Simulation summary

## gaseous SiClBr, name: bromochlorosilylene
r²SCAN-D4//ωB97X-D3(BJ) results
remark: this method's mean absolute error is over its lab check's limit
vertical ionization energy: 9.58 eV

## gaseous BMe(PH3), name: methyl(phosphine)boron
ωB97M-V//ωB97X-D3(BJ) results
remark: not checked against measurements; a ground state's spin is unsure
vertical ionization energy: 6.63 eV
adiabatic electron affinity (AEA): 0.25 eV

## gaseous ZnH(NEtMe), name: (ethylmethylamido)hydridozinc
CCSD(T)//ωB97X-D3(BJ) results
remark: not checked against measurements
vertical ionization energy: 7.74 eV
adiabatic IP: 7.56 eV

## gaseous CoF2(NH2), name: amidodifluorocobalt
B2GP-PLYP-D3(BJ)//ωB97X-D3(BJ) results
remark: not checked against measurements
vertical ionization energy: 10.53 eV
electron affinity at the fixed neutral geometry: 2.59 eV